We ran r²SCAN on Sn substituting for Al in Co2AlSi2 (P-3m1) (1 in 9) and found that its substitution energy is 2.28 eV. We ran r²SCAN on the (001) facet of intermetallic Fe₂Pd₅ (C2/c, No. 15) (3.5 Å film) and found that its density of states within about 0.2 eV of the Fermi level is 0.791 states/eV per atom, its spin polarisation near the Fermi level is -46.31 % and its largest spin moment on one atom is 3.444 μB. We ran AM05 on a S atom occupying a P lattice site (S_P) in Ga₆N₃P₂As (C222, No. 21) (1 in 4) (remark: doubtful: it includes the strain energy of another functional's geometry) and found that its substitution energy is 0.25 eV. We ran PBEsol+D3(BJ) on Sb substituting for Se in a sheet of In2S2Se (25% Sb) (remark: doubtful) and found that its net spin moment of the cell is 0.313 μB and its largest spin moment on one atom is 0.056 μB. When a Ge atom occupying a Nb lattice site (Ge_Nb) in cubic perovskite BaNbO₃ (Pm3̄m, No. 221) (1 in 8) is calculated with PBEsol (remark: doubtful), the density of states within about 0.4 eV of the Fermi level is 0.271 states/eV per atom. We ran optB88-vdW on a neutral P-on-Al antisite defect (P_Al) in ordered Ga₁.₅Al₀.₅NP (Amm2, No. 38) (32-atom cell) and found that its calculated gap between filled and empty levels is 0.141 eV. When a neutral missing Cl atom (V_Cl) in a sheet of cobalt chloride CoCl₃ (32-atom cell) is calculated with N12-SX (remark: doubtful: the run may have ended in a false, metastable or unconverged electronic or spin state), the calculated widest gap near the Fermi level is 2.851 eV, the calculated gap between filled and empty levels is 2.851 eV and the largest spin moment on one atom is 1.304 μB. We ran r²SCAN on a neutral missing Pb atom (V_Pb) (site 2 of 3) in Pb₆S₅Te (P3̄m1, No. 164) (36-atom cell) and found that its mean outward shift of the defect site's first shell of neighbours is 0.158 Å and its largest shift of a host atom is 0.167 Å.